First-principles data

PBEsol gives sodium substituting for aluminum (Na_{Al}) in chalcopyrite copper aluminum ditelluride (1 in 8) a substitution energy E_sub of 0.74 eV.
PBEsol predicts that Al substituting for Sn (4-fold site) in MgIr2Sn2 [P2/c] (1 in 12) has a substitution energy E_sub of -0.55 eV.
LDA gives lead substituting for gallium (Pb_{Ga}) in intermetallic RhPtGa4 [P4/mmm] (1 in 16) (remark: doubtful: it includes the strain energy of another functional's geometry) a substitution energy E_sub of 1.23 eV.
rev-vdW-DF2 gives tungsten substituting for titanium (W_{Ti}) in intermetallic Ti3Ir2Sn3 [P-62m] (1 in 9) (remark: doubtful: it includes the strain energy of another functional's geometry) a substitution energy E_sub of 2.11 eV.